DFT results

crystal; case; functional; remark; result
surface reaction HCOOH_ads → HCO_ads + OH_ads on Mo(110) with an O precoverage of 10.7 × 10¹⁴ atoms/cm²; A = 1.12 nm²; harmonic transition-state theory on RPBE//rev-vdW-DF2; "the layer has a lower arrangement that the search missed; the barrier may be far too high, as the path may not begin at the reactant's lowest pose; counts from the reactant's rearranged layer; the top may be too high, as its layer is in a higher form than the reactant's"; log10 of the reverse rate coefficient in s⁻¹ per surface site at 300 °C, for unit coverages of the reacting species -8.1
NH₂* dissociation into NH* and H* on the Si-terminated (112) surface of tetragonal MoSi₂ with 9.7 preadsorbed N atoms per nm²; A = 1.24 nm²; harmonic transition-state theory on rev-vdW-DF2; "this method missed its lab check on clean surfaces' barriers; the surface itself rearranges; the layer rearranges into a lower form than its reference; the layer has a lower arrangement that the search missed; the barrier may be too high, as the path starts above the reactants' lowest state; may include a further rebuilding of the surface; the barrier may be too low, as DFT didn't follow the whole path"; log10 of the reverse rate coefficient in s⁻¹ per surface site at 300 °C, for unit coverages of the reacting species -7.3
reaction AlH2(Cp)* → AlH(Cp)* + H* on Al/Ir-terminated IrAl(110); -; harmonic transition-state theory on optB88-vdW//rev-vdW-DF2; "the same calculation in rev-vdW-DF2 missed its lab check on barriers; the saddle has no imaginary mode on a rigid slab"; "log10 of the reverse rate coefficient in s⁻¹ per surface site at 300 °C, for unit coverages of the reacting species 10.4; log10 of the reactive uptake coefficient per gas-surface collision at T = 300 °C 0.0"
the reaction cyclo[CH2CH2CHCHCH2CHCHCH]* → cyclo[CH2CHCHCHCH2CHCHCH]* + H* on Si-terminated PtSi(011) (axes b < a < c); -; harmonic transition-state theory on optB88-vdW//rev-vdW-DF2; the same calculation in rev-vdW-DF2 missed its lab check on barriers; log10 of the reverse rate coefficient in s⁻¹ per surface site at 300 °C, for unit coverages of the reacting species 2.8